DFT results

- gaseous WHF⁺, quartet, cation of: fluorohydridotungsten: ωB97X-D3(BJ) zero-point energy 0.213 eV
- tetragonal HfO4Si (space group I4_1/amd), N_O-H_i pair, charge +1, spin 1/2, about C1 symmetry, nucleus: O with 1 Si at 1.64 Å and 2 Hf at 2.12 to 2.31 Å, 2.77 Å from the atom with the most spin: DFT-HSE06 (remark: this charge is never the stable one) principal ¹⁷O hyperfine value (smallest in size) -1.19 MHz, principal ¹⁷O hyperfine value (middle in size) -1.35 MHz, principal ¹⁷O hyperfine value (largest in size) -15.4 MHz, core-polarization part of the isotropic ¹⁷O hyperfine coupling 3.67 MHz
- zinc-blende AlP, point defect C_P, -1 charge state, 1 × 10²⁰ defects per cm³, excluding phonon scattering by free carriers: PBEsol (partly with r2SCAN force constants) + T-matrix and Boltzmann transport (remark: the same calculation in r2SCAN missed its lab check on dopants that give free carriers) lattice thermal conductivity at 300 K (with only the defect's mass change) 74.1 W/(m K)
- ligand loss from Al(N(CH3)2)2Cl* to give Al(N(CH3)2)Cl* and N(CH3)2* on aluminum-terminated γ-TiAl(110): harmonic transition-state theory on optB88-vdW//rev-vdW-DF2 (remark: the same calculation in rev-vdW-DF2 missed its lab check on barriers) log10 of the forward rate constant in s⁻¹ (200 °C) 4.7, log10 of the forward rate constant in s⁻¹ (300 °C) 6.2, log10 of the forward rate constant in s⁻¹ (400 °C) 7.3, log10 of the backward rate constant in s⁻¹ (300 °C, per site at unit coverages) 6.6, log10 of the reaction probability per collision from the gas (300 °C) 0.0
- pristine anatase TiO2(101), ordered monolayer of the carboxylic acid C7H6O2 (R-COOH → RCOO* + H*, R = phenyl, H* on a surface anion), molecules packed at 5.17 per nm², 2 to a cell: r2SCAN+rVV10 on rev-vdW-DF2 geometries (remark: not checked against measurements; protons moved, so the layer isn't quite the equation's product) reaction energy per molecule (from the uncoated surface and the gas, negative if favourable) -1.52 eV
- monoclinic yttrium aluminum nitride (YAl3N4) (space group Cm), point defect C_Al, ordered compound, not a random alloy, Wyckoff site 2a, 4 × N at d_avg = 1.96 Å: DFT-HSE06 distance from the C atom to its nearest neighbour, N (charge +1) 1.35 Å, displacement of the C atom from the lattice site (charge +1) 0.87 Å, distance from the C atom to its nearest neighbour, N (charge -1) 1.36 Å, displacement of the C atom from the lattice site (charge -1) 1.20 Å
- Si–N bond cleavage in the silicon nitride cluster model Si(OH)3-NHSiH3 by HF with H3PO4 in aqueous solution, 3 more waters included explicitly, 1 mol dm⁻³ etchant with its components already associated, proceeds associatively: LC-ωPBE-D3(BJ)/SMD//B3LYP-D4 (remark: this method missed its lab check; in ωB97M-V/SMD it lies below a neighboring minimum, so is no barrier from that side) Gibbs energy of the second transition state relative to the separated reactants (Si-N breaks, 25 °C) -1.3 kJ/mol
- HfSb2 (space group Pnnm), r2SCAN structure, axes c < a < b: DFT-PBEsol ballistic conductance per area (across the (111) plane) 0.100 ×10¹⁵ S/m²
- gaseous TaOF, name: fluorooxotantalum: B2GP-PLYP-D3(BJ)//ωB97X-D3(BJ) (remark: not checked against measurements; lacks the spin-orbit correction) anion vertical detachment energy 1.69 eV
- Σ49 (9-14)[11-2] symmetric tilt grain boundary in bcc W: PBEsol + Landauer transport (remark: the same calculation in r2SCAN missed its lab check) specific resistance 1.51 fΩ m², mean electron reflection probability 58.6 %, Landauer conductance per area 0.3887 ×10¹⁵ S/m²
- gas-phase dissociative ionization e⁻ + mmp → Me2CO + CH2OMe⁺ + 2 e⁻, parent molecule: 1-methoxy-2-methyl-2-propoxyl radical: ωB97M-V//ωB97X-D3(BJ) (remark: not checked against measurements) thermochemical threshold energy at 0 K 6.91 eV
- gaseous ZnFBr⁺, doublet, cation of: bromofluorozinc: ωB97X-D3(BJ) harmonic wavenumber (mode 1 of 4 in ascending order) 88 cm-1, harmonic wavenumber (mode 2 of 4 in ascending order) 92 cm-1, harmonic wavenumber (mode 3 of 4 in ascending order) 222 cm-1, harmonic wavenumber (mode 4 of 4 in ascending order) 740 cm-1